DFT results

Q: What does B3LYP-D4/C-PCM with no outer waters give for the aqueous species SbF₄(OH)²⁻ (distorted square pyramidal, singlet)?
A: The highest harmonic wavenumber is 3770 cm-1.

Task: estimate the B3LYP-D4/C-PCM with no outer waters result for [MoOF(OH)₃(H₂O)]⁻ in aqueous solution (distorted octahedral, doublet).
Answer: highest harmonic wavenumber 3843 cm-1

Task: estimate the B3LYP-D4/C-PCM with no outer waters result for aqueous [Pd(C10H12N2O8)]²⁻ (square planar, singlet, ligand bound by 2 amine N and 2 carboxyl O; ligand, in any protonation state: ethylenediaminetetraacetate).
Answer: highest harmonic wavenumber 3169 cm-1

Task: estimate the B3LYP-D4/C-PCM with no outer waters result for [WF₃(OH)₂(H₂O)]⁻ in aqueous solution (octahedral, triplet) (remark: a species may have a lower form).
Answer: highest harmonic wavenumber 3781 cm-1

Task: estimate the B3LYP-D4/C-PCM with no outer waters result for aqueous [Ce(C2F3O2)(H2O)8]²⁺ (tricapped trigonal prismatic, doublet, ligand bound by 1 carboxyl O; ligand, in any protonation state: trifluoroacetate).
Answer: highest harmonic wavenumber 3837 cm-1

Task: estimate the B3LYP-D4/C-PCM with no outer waters result for [TeO(C₂H₃O₂)₂(OH)₃]⁻ in aqueous solution (octahedral, singlet, ligand bound by 2 carboxyl O; ligand, in any protonation state: acetate).
Answer: highest harmonic wavenumber 3734 cm-1

Task: estimate the B3LYP-D4/C-PCM with no outer waters result for [Hf(C₆H₄O₂)₂(H₂O)₃] in aqueous solution (distorted pentagonal bipyramidal, singlet, ligand bound by 4 phenolic O; ligand, in any protonation state: catecholate).
Answer: highest harmonic wavenumber 3830 cm-1

Q: What does B3LYP-D4/C-PCM with no outer waters give for the monocation [Ag(C₂H₇NO)₂]⁺ in water solution (distorted T-shaped, singlet, ligand bound by 1 alcohol OH and 2 amine N, protonated at alcohol O and coordinated alcohol O; ligand, in any protonation state: ethanolamine)?
A: The highest harmonic wavenumber is 3776 cm-1.

Task: estimate the B3LYP-D4/C-PCM with no outer waters result for the monocation [Ce(H₃SiO₄)₂(H₂O)₆]⁺ in water solution (square antiprismatic, doublet, ligand bound by 2 O, protonated at O ×6; ligand, in any protonation state: silicate).
Answer: highest harmonic wavenumber 3839 cm-1

Task: estimate the B3LYP-D4/C-PCM with no outer waters result for the monocation [Sc(C₅H₇O₂)(OH)(H₂O)₃]⁺ in water solution (octahedral, singlet, ligand bound by 2 carbonyl O; ligand, in any protonation state: acetylacetonate).
Answer: highest harmonic wavenumber 3846 cm-1

Q: What does B3LYP-D4/C-PCM with no outer waters give for the monocation [V(C₄H₄O₆)(H₂O)₄]⁺ in water solution (octahedral, triplet, ligand bound by 1 alcohol O and 1 carboxyl O, protonated at alcohol O and carboxyl O; ligand, in any protonation state: L-tartrate)?
A: The highest harmonic wavenumber is 3817 cm-1.

Q: What does B3LYP-D4/C-PCM with no outer waters give for [Ru(CH₂N₅)(OH)(H₂O)₄] in aqueous solution (octahedral, singlet, ligand bound by 1 ring N; ligand, in any protonation state: 5-aminotetrazolate)?
A: The highest harmonic wavenumber is 3820 cm-1.

Q: What does B3LYP-D4/C-PCM with no outer waters give for [Ce(C₆H₁₂NO₄)(H₂O)₄]²⁺ in aqueous solution (distorted dodecahedral, doublet, ligand bound by 2 alcohol OH, 1 amine N and 1 carboxyl O, protonated at coordinated alcohol O ×2; ligand, in any protonation state: bicinate)?
A: The highest harmonic wavenumber is 3838 cm-1.